First-principles data

Crystal & Space group & Functional & Remark & Conduction-band effective mass [mₑ] \\
\hline
ScAl2CNO & R-3m & HSE06 & - & 0.45 \\
Al$_{3}$As$_{4}$Ca$_{4}$GaO$_{4}$ & P1 & PBEsol & - & 0.23 \\
Li$_{2}$RbSb & Amm2 & LDA & - & 0.20 \\
AsBi$_{3}$S$_{2}$Se$_{4}$ & Cm & HSE06+D3(BJ) & - & 0.22 \\
GePSb$_{3}$SiZn$_{2}$ & P1 & LDA & doubtful: the gap is so narrow that the bands may be inverted & 0.14 \\
Br$_{6}$Ga$_{2}$Pb & R3 & GLLB-SC & - & 0.65 \\
Al$_{2}$As$_{4}$B$_{3}$Sb & R3m & AM05 & doubtful: the gap is so narrow that the bands may be inverted & 0.24 \\
Ca2PtO4 & Cmmm & SG4 & - & 1.33 \\
CaPdF6 & Fm-3m & GLLB-SC & doubtful & 1.33 \\
AlHfLiPd & F$\bar{4}$3m & WC & - & 0.99 \\
InGaAl3Sb5 & Imm2 & r²SCAN+SOC & - & 0.10 \\
Y2GeMoO8 & I-4 & r²SCAN+D3(BJ) & - & 2.80 \\